Computed values

| compound | space group | case | theory | remark | result | measured |
|---|---|---|---|---|---|---|
| gas-phase abstraction Ir(MeCp)(chd) + O → Ir(cyclo[C(CH2)CHCHCHCH])(chd) + OH | - | chd: 1,3-cyclohexadiene | PW6B95-D3(BJ)//ωB97X-D3(BJ) | the same calculation in ωB97M-V missed its lab check on activation energies; a lower saddle may exist | activation enthalpy at 298 K (from separated reactants, triplet path) -10.8 kJ/mol | - |
| clean Si(001)-2×1 | - | reaction Al (second layer) + Si (top layer) → Al (top layer) + Si (second layer) (direct exchange between the top two layers; the two bonded atoms swap places directly, with no adatom or vacancy to help), 2.36 nm² cell | RPBE//r²SCAN+rVV10 | not checked against measurements | reaction energy -0.37 eV; reaction energy (to the product, at the best site found) -0.50 eV | - |
| cubic Ag | Fm-3m, no. 225 | N interstitial (N$_{i}$) | r²SCAN | not checked against measurements | formation energy relative to that of N's most stable site 0.00 eV | - |
| chlorine substituting for oxygen in amorphous Ga$_{2}$O$_{3}$ | - | O position with first-shell Ga at 1.90, 1.90, 1.98 Å in the undefected host, E$_{F}$ at the CB minimum, (1/2)Cl$_{2}$ and (1/2)O$_{2}$ as energy references | HSE | a learned potential made the glass; not checked against measurements; one site in one model | formation energy (charge +1) 3.28 eV; formation energy (charge -1) 3.74 eV | - |
| cubic Cu | Fm-3m, no. 225 | (111) cleavage through a layer of interstitial H, 1 H per 4 primitive in-plane unit cells (planar density 4.52 × 10¹⁴ cm⁻²), electrically neutral cell, cleaved between layers initially 2.06 Å apart, H on the relaxed fracture surface | r²SCAN | - | work function (of the face with H) 4.83 eV | - |
| Al(CH$_{3}$)$_{3}$* + ScCl$_{3}$* → Al(CH$_{3}$)$_{3}$Cl* + ScCl$_{2}$* step on the (111) surface of Al$_{3}$Sc with mixed Al/Sc termination | - | - | harmonic transition-state theory on RPBE//rev-vdW-DF2 | only an estimate, as no saddle converged | log10 of the forward rate constant in s⁻¹ (200 °C, per site at unit coverages) 1.6; log10 of the forward rate constant in s⁻¹ (300 °C, per site at unit coverages) 3.3; log10 of the forward rate constant in s⁻¹ (400 °C, per site at unit coverages) 4.6 | - |
| wurtzite-structure ZnO with 8.33% of its cation sites occupied by Be | - | no applied stress, one quasirandom Zn$_{44}$Be$_{4}$O$_{48}$ supercell, lowest-energy route found for polarity inversion of 48 f.u., path unconstrained | HSE06 on r²SCAN+rVV10 geometries | not checked against measurements | switching barrier 50.2 meV per formula unit | - |
| one F atom replacing one O atom in a-InGaZnO$_{4}$ at a reduced density of 5.53 g/cm³ | - | E$_{F}$ at the conduction band edge, referenced to half the total energies of F$_{2}$ and O$_{2}$ | DD-PBE0 | a learned potential made the glass; not checked against measurements; some of its traps are shallow in r2SCAN, and may ionise in a larger cell | standard deviation over sites of the formation energy (charge -1) 0.52 eV | - |
| zinc-blende SiGe | - | Ge self-interstitial (Ge$_{i}$), chemically ordered alloy, total spin moment of 0 μ_B in the +2 charge state and 1 μ_B in the +1 charge state | r²SCAN | one charge is never the lowest (negative U); from an extrapolated curve; such barriers missed their lab check, and real ones can be far lower | classical capture barrier from the configuration-coordinate curves (hole capture at charge +1) 0.65 eV | - |
| two-atom system of uncharged H and Bi in free space | - | lowest electronic state found, relative to the separated-atom limit | scalar-relativistic r²SCAN | not checked against measurements; lacks spin-orbit coupling, which matters here | interaction energy (1.1 Å apart) 6.380 eV; interaction energy (1.2 Å apart) 2.908 eV; interaction energy (1.3 Å apart) 0.657 eV; interaction energy (1.4 Å apart) -0.772 eV; interaction energy (1.5 Å apart) -1.643 eV | - |
| orthorhombic TiSi$_{2}$ | Fddd, no. 70 | - | RPBE on r²SCAN geometries | - | energy of formation -0.52 eV/atom | formation enthalpy -42.9 kcal/mol (orthorhombic) |
| amorphous InGaZnO_x (In/Ga/Zn molar ratio 1/3/6) | - | O atom (bonded to 4 Zn; 3.80 Å from the defect) at interstitial H (charge -1; as H on metal; nearest metals Zn at 1.7 Å, Zn at 1.7 Å, Ga at 2.6 Å, Zn at 2.7 Å and Ga at 3.0 Å) | r²SCAN | not checked against measurements; a learned potential made the glass; usually not the lowest form at this charge; without the cell's charged background, about 0.2 eV higher per unit of positive charge; with the core hole its sign may differ | initial-state O 1s binding-energy shift (relative to its element's mean in the defect-free film) -0.43 eV; initial-state O 1s binding-energy shift (relative to the same atom without the defect) -0.02 eV | - |
| bimolecular surface reaction of Al(CH$_{3}$)$_{2}$ and RhCl(CO)$_{2}$ adsorbates to Al(CH$_{3}$)$_{2}$Cl and Rh(CO)$_{2}$ adsorbates on the (211) face of rhodium | - | - | harmonic transition-state theory on rev-vdW-DF2 | this method missed its lab check on barriers; the barrier may be far too high, as the path may not begin at the reactant's lowest pose; only an estimate, as no saddle converged; further bonds break past the saddle | log10 of the forward rate constant in s⁻¹ (200 °C, per site at unit coverages) -2.4; log10 of the forward rate constant in s⁻¹ (300 °C, per site at unit coverages) 0.4; log10 of the forward rate constant in s⁻¹ (400 °C, per site at unit coverages) 2.4; log10 of the backward rate constant in s⁻¹ (300 °C, per site at unit coverages) 0.1 | - |
| gaseous SiF2(SH) | - | name: difluoro(sulfanyl)silicon | ωB97M-V//ωB97X-D3(BJ) | not checked against measurements | vertical ionization energy 9.09 eV; adiabatic ionization energy 7.80 eV; vertical electron affinity 1.58 eV; adiabatic electron affinity 2.44 eV; anion vertical detachment energy 3.05 eV | - |
| amorphous indium-gallium oxide (1:2 In:Ga) | - | O atom (of a hydroxyl; neighbours Ga at 2.09 Å (which has 5 O), In at 2.22 Å (6 O), Ga at 2.30 Å (5 O); H at 0.978 Å; 0.98 Å from the defect) at interstitial H (charge -1; as a hydroxyl; nearest metals Ga at 2.5 Å, In at 2.6 Å, Ga at 2.6 Å, In at 2.8 Å and Ga at 2.9 Å) | r²SCAN | such values missed their lab check; a learned potential made the glass; metals trap two of the electrons, and in HSE06 such forms are almost never as stable as charge +1; includes a lasting rearrangement of the glass | quadrupole coupling C_Q of ¹⁷O -4.69 MHz; field-gradient asymmetry η 0.74 | - |
| hexagonal MgAu$_{2}$Ga | P6$_{3}$/mmc, no. 194 | - | r²SCAN | not checked against measurements | product ρλ of resistivity and mean free path (constant mean free path, along a) 11.4 ×10⁻¹⁶ Ω m²; product ρλ of resistivity and mean free path (constant mean free path, along c) 26.3 ×10⁻¹⁶ Ω m²; product ρλ of resistivity and mean free path (constant mean free path, averaged over directions) 14.1 ×10⁻¹⁶ Ω m² | - |